Computed values

InGaZnO4 in the amorphous state, Ga atom (bonded to 4 O; 2.71 Å from the defect) at an O vacancy (charge +2; the missing O was bonded to 1 In and 2 Zn; nearest metals In at 2.2 Å, Zn at 2.4 Å, Zn at 2.5 Å, Ga at 2.7 Å and Ga at 2.8 Å) by r2SCAN meta-GGA (remark: such values missed their lab check; a learned potential made the glass) -> C_Q(⁷¹Ga) 25.1 MHz, ηQ 0.35